Calculated properties

hybrid DFT (HSE06) gives LaOCl (lanthanum oxychloride) (space group P4/nmm) a calculated energy band gap of 5.62 eV.